Simulation summary

r2SCAN with HSE06 band edges predicts that Sc_Y in YSc3O6 (Ia-3) (in the growth that favours it most) (remark: Its formation energy is below zero at every Fermi level, so either the crystal takes up this defect in bulk, or a competing phase that would limit it isn't listed) has a formation energy with Fermi level at valence band top (charge 0) of -0.22 eV.
r2SCAN predicts that the (1 0 -1) facet of Sc6C2NS3 (C2/m) (terminated by 3 Sc over C2NS3) has a tensile surface stress averaged over directions of 2.4 N/m.
r2SCAN with HSE06 band edges predicts that V_In in Cu2In2Se3S (C2) (in the growth that favours it most) (remark: further charges may be stable) has a formation energy with Fermi level in mid gap of 1.93 eV.
CCSD(T) embedded in RPA+ gives W_i diffusion in AlN (+2 charge state, unpaired electrons: 2) (remark: this method missed its lab check) a migration barrier (within the (0 0 1) plane) of 2.22 eV.
r2SCAN predicts that a self-localized electron in chalcopyrite ZnGeAs2 (I-42d) (remark: no self-trapped carrier was found) has a trapping energy of 0.00 eV.
r2SCAN gives S_As–S_As in GaAs (remark: the host may rearrange around S_As–S_As(0)) a transition level above valence band (+2/0) of 0.92 eV.
r2SCAN+rVV10 gives the (0 1 0) facet of In2Te2Se (Cc) (terminated by TeSe over In, from the bulk band edges) an ionization potential of 5.46 eV.
r2SCAN predicts that La_Al–Ti_Al in corundum (Al2O3) has a lowest energy found relative to the nearest pair (charge +1, 3.85 Å apart) of 0.50 eV.
r2SCAN predicts that a random mixed crystal of Rh0.508Ir0.492 (Fm-3m) has a volume of 13.9 Å³ per atom.
r2SCAN predicts that Ba2BiInO6 (Fm-3m) has an energy above hull of 0.0 meV/atom, a cohesive energy of 4.72 eV/atom, a density of 7.61 g/cm³ and a formation energy with spin-orbit coupling of -2.088 eV/atom.
HSE06 gives the (1 1 1) facet of half-Heusler ScPdSb (F-43m) (terminated by Sb over Pd, from the bulk band edges) an electron affinity of 4.47 eV.
r2SCAN with HSE06 band edges predicts that As_i in CaZn2As2 (P-3m1) has a transition level above valence band (+1/0) of 0.07 eV, a transition level below conduction band (+1/0) of 1.21 eV, a transition level above valence band (0/-1) of 0.26 eV and a transition level below conduction band (0/-1) of 1.02 eV.